Formula & Symmetry & Case & Functional & Result \\
\hline
La4GeSbTe2 & P2/m & (111) surface & r2SCAN+rVV10 & surface energy 0.68 J/m² \\
Li2 Nb4 O11 & C2/c & - & r2SCANh & volume 12.0 Å³ per atom \\